Simulation summary

Calculations on a sheet of PbBrI with HSE06@PBE (remark: doubtful) yield a conduction band minimum below the vacuum level of 3.77 eV.
With vdW-DF-cx, we obtain for a sheet of MgI2 a conduction band minimum below the vacuum level of 2.50 eV.
With PBE, we obtain for a sheet of Sn3GeSSe7 (biaxial strain ε∥ = +2%) (remark: doubtful) a conduction band minimum below the vacuum level of 5.58 eV.
Calculations on a sheet of TlI with LDA yield a conduction band minimum below the vacuum level of 2.70 eV.
With PBEsol, we obtain for a sheet of Mo3S4Te2 (+1.6% uniaxial strain along the shortest lattice vector) (remark: doubtful) a conduction band minimum below the vacuum level of 3.50 eV.
Calculations on a sheet of WSTe (biaxial strain ε∥ = +1%) with PBE0@PBE (remark: doubtful) yield a conduction band minimum below the vacuum level of 2.67 eV.
Calculations on a sheet of PbS with HSE06@PBE yield a conduction band minimum below the vacuum level of 2.59 eV.
With PBE, we obtain for a sheet of PbSn3O4 (remark: doubtful) a conduction band minimum below the vacuum level of 2.67 eV.
With SCAN, we obtain for a sheet of Bi2Te3 (biaxial strain ε∥ = +1%) a conduction band minimum below the vacuum level of 4.64 eV.
With PBE, we obtain for a sheet of ZrS2 a conduction band minimum below the vacuum level of 5.27 eV.
With PBE, we obtain for a sheet of Ti2N2ClBr (using the Zr2N2ClBr cell parameters) (remark: doubtful) a conduction band minimum below the vacuum level of 5.86 eV.
With PBEsol, we obtain for a sheet of BiSbSeTe2 (remark: doubtful) a conduction band minimum below the vacuum level of 4.26 eV.